{"formula": "beta-ZrF₄ (100)", "case": "reaction Zr(OCH3)3* + F* + CH3OH(g) → Zr(OCH3)4* + HF(g) at a top Zr atom (originally bonded to 6 F), cell area 1.54 nm²", "xc": "RPBE//r2SCAN+rVV10", "remark": "not checked against measurements; a state may be metastable", "reaction energy for uptake of the ligand [eV]": 0.83}
{"formula": "amorphous HfO₂ with 6.7 F/nm²", "case": "reaction Hf(CH3)* + F* + CH4(g) → Hf(CH3)2* + HF(g) at a top Hf atom (originally bonded to 5 F and 1 O), cell area 1.19 nm²", "xc": "RPBE//r2SCAN+rVV10", "remark": "not checked against measurements; a state may be metastable; one patch of a glass that a learned potential made; the surface is metastable, as it has a lower form", "reaction energy for uptake of the ligand [eV]": 2.77}
{"formula": "amorphous-state HfF₄", "case": "reaction Hf* + F* + Hacac(g) → Hf(acac)* + HF(g) at a top Hf atom (originally bonded to 6 F), cell area 1.39 nm²", "xc": "rev-vdW-DF2//r2SCAN+rVV10", "remark": "not checked against measurements; one site of one small amorphous model", "reaction energy for uptake of the ligand [eV]": -0.79}
{"formula": "(110) MgF₂ surface", "case": "reaction Mg(CH3)* + F* + Al(CH3)3(g) → Mg(CH3)2* + AlF(CH3)2(g) at a top Mg atom (originally bonded to 5 F), cell area 1.58 nm²", "xc": "RPBE//r2SCAN+rVV10", "remark": "not checked against measurements; a state may be metastable", "reaction energy for uptake of the ligand [eV]": 1.70}
{"formula": "amorphous Al₂O₃ with 7.2 F/nm²", "case": "reaction Al(NMe2)2* + F* + Ga(NMe2)3(g) → Al(NMe2)3* + GaF(NMe2)2(g) at a top Al atom (originally bonded to 2 O and 2 F), cell area 1.11 nm²", "xc": "rev-vdW-DF2//r2SCAN+rVV10", "remark": "not checked against measurements; a state may be metastable; one patch of a glass that a learned potential made; the surface is metastable, as it has a lower form", "reaction energy for uptake of the ligand [eV]": 0.40}
{"formula": "(0001) LaF₃ surface", "case": "reaction La* + TMEDA(g) → La(TMEDA)* (TMEDA = tetramethylethylenediamine) at a top La atom (originally bonded to 9 F), cell area 1.33 nm²", "xc": "RPBE//r2SCAN+rVV10", "remark": "not checked against measurements", "reaction energy for uptake of the ligand [eV]": 0.28}
{"formula": "α-AlF3(01-12) at its fivefold site", "case": "reaction Al* + en(g) → Al(en)* (en = ethylenediamine) at a top Al atom (originally bonded to 5 F), 1.92 nm² cell", "xc": "r2SCAN+rVV10", "remark": "not checked against measurements", "reaction energy for uptake of the ligand [eV]": -3.35}
{"formula": "bare bixbyite-type In₂O₃(111)", "case": "reaction In(acac)2* + Hacac(g) → In(acac)3* + H* (on O) at a top In atom (originally bonded to 5 O), cell area 1.78 nm²", "xc": "HSE06-D3(BJ)//r2SCAN+rVV10", "remark": "not checked against measurements; a state may be metastable; crowded by its periodic images", "reaction energy for uptake of the ligand [eV]": -1.06}